Simulation summary

We ran GGA-PBEsol on the (110) surface of Hf4CuZn3 (space group P4/mmm) (6.8 Å film) (remark: doubtful) and found that its electronic DOS in a window of about ±0.2 eV centered on the Fermi energy is 1.015 states/eV per atom.

When MgLaPd4In2 (space group R-3m) is calculated with DFT-LDA, the electronic DOS in a window of about ±0.2 eV centered on the Fermi energy is 0.477 states/eV per atom.

When the (101) surface of TiBi2 (space group I4/mcm) (4.5 Å film) is calculated with GGA-PBEsol, the electronic DOS in a window of about ±0.2 eV centered on the Fermi energy is 0.896 states/eV per atom.

We ran r²SCAN on Zr2In (space group P63/mmc) and found that its electronic DOS in a window of about ±0.2 eV centered on the Fermi energy is 1.006 states/eV per atom.

When the Ti3Zn2O (0 0 1) surface (space group P4132) (10.1 Å thick film) is calculated with HSE, the electronic DOS in a window of about ±0.2 eV centered on the Fermi energy is 0.466 states/eV per atom.

We ran HSE on Ta8Pt (space group Fmmm) and found that its electronic DOS in a window of about ±0.2 eV centered on the Fermi energy is 0.659 states/eV per atom.

We ran r2SCAN+rVV10 on the Mg4PdAl (1 0 0) surface (space group I422) (13.4 Å thick film) and found that its electronic DOS in a window of about ±0.2 eV centered on the Fermi energy is 0.411 states/eV per atom.

When the ScZr2Co (1 0 0) surface (space group Pnma) (15.4 Å thick film) is calculated with BEEF-vdW, the electronic DOS in a window of about ±0.2 eV centered on the Fermi energy is 1.280 states/eV per atom.

We ran GGA-PBEsol on the Pd3NiSb8 (0001) surface (space group R-3) (3.7 Å thick film) (remark: doubtful) and found that its electronic DOS in a window of about ±0.2 eV centered on the Fermi energy is 0.348 states/eV per atom.

When the ScAlGe (1 0 0) surface (space group P4/nmm) (3.9 Å thick film) is calculated with r²SCAN, the electronic DOS in a window of about ±0.2 eV centered on the Fermi energy is 0.763 states/eV per atom.

We ran GGA-PBEsol on the Mg3HfPd4 (1 1 0) surface (space group P4/mmm) (11.5 Å thick film) and found that its electronic DOS in a window of about ±0.2 eV centered on the Fermi energy is 0.481 states/eV per atom.

We ran r²SCAN on the V4ZnC2S (11-20) surface (space group P-6m2) (6.0 Å thick film) and found that its electronic DOS in a window of about ±0.2 eV centered on the Fermi energy is 0.776 states/eV per atom.